Computed values

With HSE06, we obtain for eight-layer shifted hexagonal perovskite Ba8CoNb6O24 a calculated band gap of 3.3 eV. Calculations on Ca4PuZr3N8 [R-3m] with r2SCAN yield a calculated band gap of 0.0 eV.